V-phase Sc2AlSi2 (110), Si termination above Sc2Si2
functional: r2SCAN
workfunction: 4.53 eV

strontium bismuth niobium oxide [Cmc21], Cr_Nb center
functional: r2SCAN with HSE06 band edges
(+/0) thermodynamic transition level above the valence band edge: 1.61 eV
(+/0) thermodynamic transition level below the conduction band edge: 2.02 eV
(2−/3−) thermodynamic transition level above the valence band edge: 3.48 eV
(2−/3−) thermodynamic transition level below the conduction band edge: 0.15 eV

zinc telluride, N_Te–P_Te center
functional: r2SCAN
binding energy of the complex (N_Te′ + P_Te′ ⇌ (N_Te–P_Te)′′, > 0 is attractive): -0.41 eV

PbZr3O7 (001) [P21/m], O termination above O and Zr, from the bulk band edges
functional: r2SCAN
CBM depth below vacuum: 2.05 eV